Computed values

compound, case, functional, remark, initial-state Zn 1s binding-energy shift (relative to its element's mean in the defect-free film) [eV], initial-state Zn 1s binding-energy shift (relative to the same atom without the defect) [eV]
low-density a-InGaZnO4 model with ρ = 5.53 g·cm⁻³, "Zn atom (bonded to 3 O; to 4 O without the defect; 1.80 Å from the defect) at an O vacancy (charge +2; the missing O was bonded to 1 In, 1 Ga and 1 Zn; nearest metals Ga at 1.8 Å, Zn at 1.8 Å, In at 2.2 Å, Zn at 2.8 Å and Zn at 3.3 Å)", r2SCAN, "not checked against measurements; a learned potential made the glass; without the cell's charged background, about 0.2 eV higher per unit of positive charge; with the core hole its sign may differ", 0.39, 0.44
amorphous indium gallium zinc oxide with an atomic ratio of In:Ga:Zn = 1:3:6, "Zn atom (bonded to 4 O; 3.70 Å from the defect) at an O vacancy holding two H (charge +2; as one H on metal and a hydroxyl; the missing O was bonded to 1 Ga and 3 Zn; nearest metals Ga at 1.7 Å, Zn at 2.0 Å, Zn at 2.1 Å, Zn at 2.4 Å and Ga at 3.3 Å)", r2SCAN, "not checked against measurements; a learned potential made the glass; includes a lasting rearrangement of the glass; without the cell's charged background, about 0.2 eV higher per unit of positive charge; with the core hole its sign may differ", -0.03, 0.22